Simulation summary

According to DD-PBE0 on HSE06 geometries, Sr on Hf's site next to W on Hf's site in monoclinic HfO2 (P21/c) (charge +1, spin 1/2, about C1 symmetry, nucleus: Hf with 7 O at 1.97 to 2.56 Å, 2.08 Å from the atom with the most spin) (remark: this charge is never the stable one; the isotropic part lacks core polarization) has an isotropic hyperfine coupling constant of ¹⁷⁷Hf of -24.8 MHz and an axial part (A∥ − A_iso)/2 of the ¹⁷⁷Hf hyperfine tensor of -0.88 MHz. According to DD-PBE0 on HSE06 geometries, the (Y(Hf)–Al(Zr)) defect complex in ordered Hf0.5Zr0.5O2 (Pc) (polar orthorhombic phase, Hf and Zr in alternate (001) planes, charge -1, spin 1/2, about C1 symmetry, nucleus: Hf with 7 O at 2.01 to 2.29 Å, 3.22 Å from the atom with the most spin) (remark: this charge is never the stable one; the isotropic part lacks core polarization) has an isotropic hyperfine coupling constant of ¹⁷⁷Hf of -2.15 MHz and an axial part (A∥ − A_iso)/2 of the ¹⁷⁷Hf hyperfine tensor of 0.05 MHz. At the DD-PBE0 on HSE06 geometries level, the Sc(Hf) defect in hafnon (HfO4Si) (charge +1, spin 1, about C1 symmetry, nucleus: Hf with 8 O at 2.06 to 2.28 Å, 4.07 Å from the atom with the most spin) (remark: a lower, rearranged state exists; the isotropic part lacks core polarization) shows an isotropic hyperfine coupling constant of ¹⁷⁷Hf of -9.09 MHz and an axial part (A∥ − A_iso)/2 of the ¹⁷⁷Hf hyperfine tensor of -0.34 MHz.